First-principles data

Sr2AsCl [R-3m] by HSE06 -> bulk modulus K 29 GPa
MgZr3P [Pm-3m, no. 221] by r2SCAN -> bulk modulus K 99 GPa
Mg2Ag3Cd3 [P-6m2] by PET-OMAD-S (machine-learned potential) -> bulk modulus K 73 GPa
TiCo4Al3 [I4/mmm] by SevenNet-l3i5 (machine-learned potential) -> bulk modulus K 165 GPa
Pb2ZrO6 [P-3m1] by PBEsol -> bulk modulus K 156 GPa
MgIr2Sn2 [P-3m1] by r2SCAN -> bulk modulus K 140 GPa
LiCdBN2 [I-4m2] by LDA -> bulk modulus K 92 GPa
HfZrSnO6 [P3m1] by MACE-MPA-0 (machine-learned potential) -> bulk modulus K 242 GPa
Ti6IrS2 [P-62m] by PET-OMat-S (machine-learned potential) -> bulk modulus K 143 GPa
MoPt2Cu [I4/mmm] by MACE-MPA-0 (machine-learned potential) -> bulk modulus K 263 GPa
Co8Ru [I4/mmm, no. 139] by r2SCAN -> bulk modulus K 216 GPa
inverse Heusler Fe2CoSi by PBEsol -> bulk modulus K 247 GPa
Y3PdIn5 [P-62m, no. 189] by PET-MAD-S 1.6 (machine-learned potential) -> bulk modulus K 74 GPa
Mg2ScSbO6 [R3, no. 146] by SevenNet-0 (machine-learned potential) -> bulk modulus K 155 GPa
Hg4Mg2SeTe5 [Cm, no. 8] by PET-MAD-S 1.6 (machine-learned potential) -> bulk modulus K 40 GPa
Cs2Al2Se3S [Pm, no. 6] by PBEsol -> bulk modulus K 13 GPa